Simulation summary

bare RuAl(110), C atom (bonded to 3 H and Si; one of 3 alike) of intact adsorbed SiMe3(OH), coverage 1.00 per nm² by r²SCAN on r²SCAN+rVV10 geometries => atoms-in-molecules (AIM) charge on C in the ground state -0.71 e, range of initial-state C 1s core-level shifts among like atoms (max − min) 0.26 eV
dimerized Si(100) (2×1) with a monolayer of H, one on each dimer atom, C atom (in C6H10; bonded to 2 C, and to Si of the surface; one of 2 alike) of reacted 3-hexyne (inserted into a surface Si-Si bond), coverage 0.85 per nm² by r²SCAN on r²SCAN+rVV10 geometries (remark: other products may be lower) => atoms-in-molecules (AIM) charge on C in the ground state -0.61 e, final-state Bader charge of C, including the core-hole charge -1.45 e, ΔN_Bader of the adsorbate (core-hole state minus ground state, overestimates charge transfer) 0.44
(111)-oriented TiN with O on every N site of the next growth layer and H attached to one of every three such O atoms, C atom (in C6H16N, which has no bond to the surface; bonded to 2 H, N and C; one of 3 alike) of reacted NEt3 (turned into C6H16N (with H from the slab, with no bond to the surface)), coverage 1.08 per nm² by r²SCAN on r²SCAN+rVV10 geometries (remark: an idealized termination; other products may be lower) => atoms-in-molecules (AIM) charge on C in the ground state 0.26 e
α-cristobalite SiO2(101) with 2.4 OSiMe3 and 2.4 OH per nm², C atom (bonded to H, O and 2 C) of intact adsorbed AlMe2(OiPr), coverage 0.61 per nm² by r²SCAN on r²SCAN+rVV10 geometries (remark: one of several forms of this termination) => atoms-in-molecules (AIM) charge on C in the ground state 0.60 e, final-state Bader charge of C, including the core-hole charge -0.54 e, ΔN_Bader of the adsorbate (core-hole state minus ground state, overestimates charge transfer) 0.09
bare W(110), C atom (in C6H6N; bonded to H and 2 C, and to W of the surface; C-C 1.46 to 1.47 Å, C-surface W 2.18 Å; one of 3 alike) of the adsorbed product of the step aniline → NHPh* + H* (aniline dissociates at a bond to H), coverage 0.88 per nm² by r²SCAN on r²SCAN+rVV10 geometries (remark: the product may have lower forms) => atoms-in-molecules (AIM) charge on C in the ground state -0.18 e, final-state Bader charge of C, including the core-hole charge -1.24 e, ΔN_Bader of the adsorbate (core-hole state minus ground state, overestimates charge transfer) 0.88, range of initial-state C 1s core-level shifts among like atoms (max − min) 0.09 eV
beta-Si3N4 (P6_3/m), C_{N}–Ge_{Si} pair, charge +1, on the N site with 3 Si at 1.73 Å, atom: C with 1 N at 1.69 Å, 2 Si at 1.89 to 1.90 Å and 1 Ge at 1.95 Å, part of the defect by r²SCAN => QTAIM atomic charge of C in the ground state -1.50 e
bare, unpassivated (110) NiAl, C atom (bonded to 3 H and N; one of 6 alike) of intact adsorbed HfCp(NMe2)3, coverage 1.08 per nm² by r²SCAN on r²SCAN+rVV10 geometries => atoms-in-molecules (AIM) charge on C in the ground state 0.26 e, range of initial-state C 1s core-level shifts among like atoms (max − min) 0.47 eV
bare AlN(10-10), C atom (in C2H6N; bonded to 3 H and N; C-N 1.44 Å) of the adsorbed product of the step Hf(NMe2)4 → Hf(NMe2)3* + NMe2*, coverage 1.08 per nm² by r²SCAN on r²SCAN+rVV10 geometries (remark: the product may have lower forms) => atoms-in-molecules (AIM) charge on C in the ground state 0.37 e, final-state Bader charge of C, including the core-hole charge -0.76 e, ΔN_Bader of the adsorbate (core-hole state minus ground state, overestimates charge transfer) 0.16
clean α-Al2O3(0001) surface, C atom (in C4H12NSi; bonded to 2 H, N and C; one of 2 alike) of reacted SiH3(NEt2) (split into C4H12NSi (on Al and O) and H (on Al)), coverage 0.73 per nm² by r²SCAN on r²SCAN+rVV10 geometries (remark: other products may be lower) => atoms-in-molecules (AIM) charge on C in the ground state 0.28 e, final-state Bader charge of C, including the core-hole charge -0.77 e, ΔN_Bader of the adsorbate (core-hole state minus ground state, overestimates charge transfer) 0.12
hydroxylated (-111) surface of monoclinic HfO2 with 2.3 terminal and 2.3 bridging OH groups per nm², C atom (bonded to H, 2 C and Mg; one of 5 alike) of intact adsorbed MgCp2, coverage 0.76 per nm² by r²SCAN on r²SCAN+rVV10 geometries (remark: partly dissociated, with a bond stretched by over 18%) => atoms-in-molecules (AIM) charge on C in the ground state -0.26 e, final-state Bader charge of C, including the core-hole charge -1.32 e, ΔN_Bader of the adsorbate (core-hole state minus ground state, overestimates charge transfer) 0.17, range of initial-state C 1s core-level shifts among like atoms (max − min) 0.15 eV
(2×2)-O/Ru(0001) (0.25 ML, hcp hollow), C atom (in C14H17Ru; bonded to 3 H and C) of the adsorbed product of the step Ru(EtCp)2 → C14H17Ru* + H* (Ru(EtCp)2 dissociates at a C-H bond of an ethyl's CH3), coverage 0.99 per nm² by r²SCAN on r²SCAN+rVV10 geometries (remark: the product may have lower forms) => atoms-in-molecules (AIM) charge on C in the ground state 0.07 e, final-state Bader charge of C, including the core-hole charge -1.10 e, ΔN_Bader of the adsorbate (core-hole state minus ground state, overestimates charge transfer) 0.37
bare (010) surface of NiSi (space group Pnma, b < a and b < c), C atom (in C2H5Ga; bonded to 3 H and C) of reacted GaEt3 (split into C2H5Ga (on Ni) and 2 × C2H5 (on Si)), coverage 0.89 per nm² by r²SCAN on r²SCAN+rVV10 geometries (remark: the thin slab distorts; the surface is metastable, as it has a lower form; other products may be lower) => atoms-in-molecules (AIM) charge on C in the ground state 0.00 e, final-state Bader charge of C, including the core-hole charge -1.11 e, ΔN_Bader of the adsorbate (core-hole state minus ground state, overestimates charge transfer) 0.65
adsorbate-free Mo (110) facet, C atom (bonded to 3 F and C; C-F 1.34 to 1.36 Å, C-C 1.51 Å) of intact adsorbed hexafluoroacetylacetone (enol), coverage 0.89 per nm² by r²SCAN on r²SCAN+rVV10 geometries => atoms-in-molecules (AIM) charge on C in the ground state 1.80 e, final-state Bader charge of C, including the core-hole charge 0.81 e, ΔN_Bader of the adsorbate (core-hole state minus ground state, overestimates charge transfer) 0.65
0.25 ML O(fcc)/Ir(111)-(2×2), C atom (bonded to 3 H and N; one of 8 alike) of intact adsorbed Hf(NMe2)4, coverage 0.98 per nm² by r²SCAN on r²SCAN+rVV10 geometries => atoms-in-molecules (AIM) charge on C in the ground state 0.27 e, final-state Bader charge of C, including the core-hole charge -0.82 e, ΔN_Bader of the adsorbate (core-hole state minus ground state, overestimates charge transfer) 0.50, range of initial-state C 1s core-level shifts among like atoms (max − min) 0.41 eV
gaseous tricarbonyl(2,3-dimethylbutadiene)ruthenium (Ru(dmbd)(CO)3), C atom (bonded to 3 C and Ru; one of 2 alike), isolated molecule by r²SCAN on r²SCAN+rVV10 geometries => atoms-in-molecules (AIM) charge on C in the ground state -0.03 e, final-state Bader charge of C, including the core-hole charge -1.20 e
adsorbate-free Cu (111) facet, C atom (bonded to 2 H and 2 C) of intact adsorbed EtCOOH, coverage 1.14 per nm² by r²SCAN on r²SCAN+rVV10 geometries (remark: the hole is probably overscreened in this small cell; a charge-transfer final state, so the main line may lie higher) => final-state Bader charge of C, including the core-hole charge -1.07 e, ΔN_Bader of the adsorbate (core-hole state minus ground state, overestimates charge transfer) 0.52
4H-SiC (P63mc), Cl on C's site next to interstitial F, 4H polytype, charge +2, on the C site with 4 Si at 1.89 Å by r²SCAN => Bader atomic charge at a single C site (distance to defect centre: 3.1 Å) -2.70 e, mean Bader charge on 2 C atoms at 3.2 Å from the defect centre -2.72 e, mean Bader charge on 3 C atoms at 3.7 Å from the defect centre -2.72 e, Bader atomic charge at a single Si site (distance to defect centre: 3.8 Å) 2.73 e
bare Si0.5Ge0.5(100), with buckled dimers (p(2×2)), C atom (in C4H12NSi; bonded to 3 H and N; one of 2 alike) of reacted SiMe2(NMe2)2 (split into C4H12NSi (on Ge and Si) and C2H6N (on Si)), coverage 0.82 per nm² by r²SCAN on r²SCAN+rVV10 geometries (remark: one random arrangement of the alloy; other products may be lower) => atoms-in-molecules (AIM) charge on C in the ground state 0.25 e, final-state Bader charge of C, including the core-hole charge -0.84 e, ΔN_Bader of the adsorbate (core-hole state minus ground state, overestimates charge transfer) 0.23, range of initial-state C 1s core-level shifts among like atoms (max − min) 0.07 eV
bare amorphous InGaZnO4, C atom (in C5H5Mg; bonded to H and 2 C) of reacted MgCp2 (split into C5H5Mg (on O and Zn) and C5H5 (on In)), coverage 0.86 per nm² by r²SCAN on r²SCAN+rVV10 geometries (remark: one small patch, and a learned potential made the glass; other products may be lower) => atoms-in-molecules (AIM) charge on C in the ground state -0.18 e, final-state Bader charge of C, including the core-hole charge -1.26 e, ΔN_Bader of the adsorbate (core-hole state minus ground state, overestimates charge transfer) 0.21
gaseous tris(dimethylamino)arsine (As(NMe2)3), C atom (bonded to 3 H and N; one of 6 alike), isolated molecule by r²SCAN on r²SCAN+rVV10 geometries => atoms-in-molecules (AIM) charge on C in the ground state 0.43 e, final-state Bader charge of C, including the core-hole charge -0.74 e, range of initial-state C 1s core-level shifts among like atoms (max − min) 0.15 eV